Calculations on HfLa on amorphous Al2O3 with r2SCAN with HSE06 band edges (remark: a learned potential made the glass; doubtful) yield a hole barrier of 4.95 eV. With r2SCAN with HSE06 band edges, we obtain for the interface between NbRh and a-HfO$_{2}$ (remark: a learned potential made the glass; doubtful) a hole barrier of 3.97 eV. With r2SCAN with HSE06 band edges, we obtain for the interface between TlW and a-HfSiO$_{4}$ (remark: a learned potential made the glass; doubtful) a hole barrier of 4.71 eV. With r2SCAN with HSE06 band edges, we obtain for the interface between OsPt and a-SiO$_{2}$ (remark: a learned potential made the glass; doubtful) a hole barrier of 4.51 eV. With r2SCAN with HSE06 band edges, we obtain for the interface between AlSb and a-ZrO$_{2}$ (remark: a learned potential made the glass; doubtful) a hole barrier of 4.20 eV. With r2SCAN with hybrid band edges, we obtain for a GaN channel with an a-Zn$_{0.8}$B$_{0.2}$O$_{1.1}$ dielectric (remark: a learned potential made the glass) a hole barrier of 0.754 eV. With r2SCAN with HSE06 band edges, we obtain for the interface between Zr$_{3}$Pt and a-ZrO$_{2}$ (remark: a learned potential made the glass; doubtful) a hole barrier of 4.25 eV. With r2SCAN with HSE06 band edges, we obtain for the interface between Ca$_{3}$Ni and a-HfO$_{2}$ (remark: a learned potential made the glass; doubtful) a hole barrier of 4.61 eV. Calculations on a 4H-SiC channel with an a-Y$_{0.6}$P$_{0.4}$O$_{1.9}$ dielectric with r2SCAN with hybrid band edges (remark: a learned potential made the glass) yield a hole barrier of 2.56 eV. Calculations on a GaN channel with an a-Si$_{0.7}$Y$_{0.3}$O$_{1.59}$N$_{0.18}$ dielectric with r2SCAN with hybrid band edges (remark: a learned potential made the glass) yield a hole barrier of 0.924 eV. With r2SCAN with HSE06 band edges, we obtain for PdPt on amorphous ZrO2 (remark: a learned potential made the glass; doubtful) a hole barrier of 2.91 eV. Calculations on a Co$_{2}$AlSi$_{2}$(01-11) (P-3m1)/PbS(100) (Fm-3m) Schottky contact with r2SCAN+rVV10 with HSE06 band edges (remark: this method failed a lab check: a barrier's change between two metals on one substrate) yield a hole barrier of 0.360 eV. Calculations on a NbN(10-10) (P-6m2)/PbTe(100) (Fm-3m) Schottky contact with r2SCAN+rVV10 with HSE06 band edges (remark: this method failed a lab check: a barrier's change between two metals on one substrate) yield a hole barrier of -0.0810 eV. With r2SCAN with HSE06 band edges, we obtain for the interface between LuNb and a-HfO$_{2}$ (remark: a learned potential made the glass; doubtful) a hole barrier of 4.54 eV. With r2SCAN with HSE06 band edges, we obtain for the interface between Ru$_{3}$Co and a-ZrO$_{2}$ (remark: a learned potential made the glass; doubtful) a hole barrier of 3.43 eV. With r2SCAN with hybrid band edges, we obtain for a GaN channel with an a-In$_{2}$O$_{3}$ dielectric (remark: a learned potential made the glass) a hole barrier of 1.08 eV.